r2SCAN+D3(BJ) run on Sc₂InN₃ (No. 164), (101̄0) in-plane biaxial strain of +2% finished: theoretical band gap = 1.1 eV
HSE06@PBE run on CdSnO2 (Pm) finished: theoretical band gap = 1.2 eV
GW (G₀W₀@LDA) run on YTaO₄ (No. 115) finished: theoretical band gap = 4.0 eV; vs experiment: YTaO4 (phase not stated): optical gap = 5.0 eV (luminescence excitation spectrum)
DFT-PBEsol run on TiMoS₂Se₂, two-dimensional crystal finished: theoretical band gap = 0.0 eV